Calculated properties

Compound & Symmetry & Case & Method & DOS within ~0.2 eV of E$_{F}$ [states/eV per atom] \\
\hline
ScHfAu$_{4}$Si$_{2}$ & Amm2, No. 38 & -2.4% equibiaxial strain in (001) & HSE12s+SOC & 0.210 \\